Simulation summary

HSE06 predicts that O interstitial near the amorphous Al2O3/amorphous SiO2 interface (on the a-Al2O3 side, 2.0 Å from interface 1, bonds to Al: 3 at charge +2, 4 at charge -2) (remark: one site in one model; a metastable level; includes a wider rearrangement of the stack; the defect moves or rebonds away from this site; not converged with the cell's size; this method missed its lab check) has a Franck–Condon (vertical) transition level from charge +1 to 0, above Ev of a-Al2O3 of 3.04 eV, a relaxation energy after the vertical transition from charge +1 to 0 of 1.79 eV, a Franck–Condon (vertical) transition level from charge 0 to +1, above Ev of a-Al2O3 of -0.12 eV, a relaxation energy after the vertical transition from charge 0 to +1 of 1.36 eV and a total mass-weighted displacement, +1/0 of 3.0 amu^½ Å.